At the WC level, Al3Y3AgCuZn in P-6, No. 174 shows a density of states N(E) averaged over approximately E_F ± 0.2 eV of 0.549 states/eV per atom. According to WC, LiB in P63/mmc has a density of states N(E) averaged over approximately E_F ± 0.2 eV of 0.159 states/eV per atom. At the HSE06 hybrid DFT level, Sr2NiPdS4 in C2/m, No. 12 (lattice fixed to that of Sr2NiPdSe4) shows a calculated bandgap energy of 1.89 eV. At the r2SCAN meta-GGA level, Mg2TiPb in P4/mmm, No. 123 shows a bulk modulus B of 67 GPa. At the AM05 level, La2Ni3MnGe4 in P-4m2 shows a calculated bandgap energy of 0.00 eV. According to DFT (PBEsol), ordered Cd0.5Zn0.5PbO2 in Imm2, No. 44 (pressurized to 5 GPa) has a mean atomic volume of 15.6 Å3/atom. At the MACE-MPA-0 (machine-learned potential) level, In3Al4P4Sb3 in R3m, No. 160 shows a formation energy from the elements of -0.22 eV atom⁻¹. According to r2SCAN meta-GGA, Mn6PdPt3Ni4 in P1, No. 1 (remark: not the ground state) has a density of states N(E) averaged over approximately E_F ± 0.4 eV of 0.517 states/eV per atom, a degree of spin polarisation around E_F of -40.81 % and a largest on-site spin moment of 3.998 μB. According to HSE12s, La2SiO5 in C2/c, No. 15 (biaxially strained by -3% in the (001) plane) has a calculated bandgap energy of 5.84 eV. When La2SiO5 (P21/c) is measured, the optical gap is 4.94 eV (undoped, indirect-allowed Tauc plot, diffuse reflectance). At the MACE-MPA-0 (machine-learned potential) level, RbNa2AgO2 in I4/mmm, No. 139 (lattice fixed to that of CsNa2AgO2) shows a C44 of 2.77 GPa and a VRH Poisson's ratio of 0.371. According to DFT (PBEsol), Fe6NiPtN2 in P4/mmm, No. 123 (P4/mmm atomic arrangement with 67% mixed pairs) has a density of states N(E) averaged over approximately E_F ± 0.4 eV of 1.007 states/eV per atom, a degree of spin polarisation around E_F of -47.14 %, a largest on-site spin moment of 2.366 μB and a total-energy difference E − E(ordered Fm-3m) of -1.814 meV per atom. At the vdW-DF2 level, Ga2SnTe in I-42d, No. 122 (under uniaxial strain of -1.5% in the [100] direction) shows a mean atomic volume of 34.7 Å3/atom. According to PBEsol+DMFT, WPd3 in Pm-3m, No. 221 has a largest local d moment surviving at long times in the paramagnet of 0.038 μB, a largest instantaneous d-shell magnetic moment of 0.779 μB and a m*/m_band of 1.018. At the r2SCAN+D3(BJ) level, SnSe2 in R-3m, No. 166 shows a calculated bandgap energy of 0.57 eV. As measured, SnSe2 (P-3m1) has a band gap of 1.02 eV. According to r2SCAN+D3(BJ)-ATM, Ca6In2O in Fm-3m has a mean atomic volume of 26.9 Å3/atom. At the HSE06 hybrid DFT level, NbCo3NiAg in R3m, No. 160 (pressurized to 2 GPa) shows a total magnetic moment per atom of 0.88 μB per atom.